Computed values

At the r2SCAN+U level, monoclinic ZrMoO4 (space group C2/m) (at 300 K) shows a frequency below which heat is carried in 100 nm grains (50%) of 126 cm-1 and a frequency below which heat is carried in 100 nm grains (90%) of 284 cm-1.